With r2SCAN+rVV10, we obtain for Bi4Te3Se3 (space group Cm) a shear modulus of 18.7 GPa, a Young's modulus of 46.6 GPa, a Poisson ratio of 0.24, a density of 7.53 g/cm³, a hydrostatic bulk modulus of 27.5 GPa and a universal anisotropy index of 1.7. Calculations on La2PtAl6Ge4 (space group R-3m) with r²SCAN yield an absorption of a small sphere in water (400 to 700 nm) of 12 μm²/μm³ and an absorption of a small sphere in water (700 to 1350 nm) of 5.3 μm²/μm³.